At the HSE06 on r2SCAN geometries level, an O atom (bonded to 2 In and 1 Ga; 2.80 Å from the defect) at an O vacancy holding two H (charge 0; as two H on metals; the missing O was bonded to 1 In, 1 Ga and 1 Zn; nearest metals Ga at 1.7 Å, Zn at 1.8 Å, In at 2.7 Å, Zn at 2.8 Å and In at 3.5 Å) in amorphous InGaZnO4 of low density (5.24 g/cm³) (remark: such values missed their lab check; a learned potential made the glass) shows a quadrupole coupling C_Q of ¹⁷O of 5.34 MHz.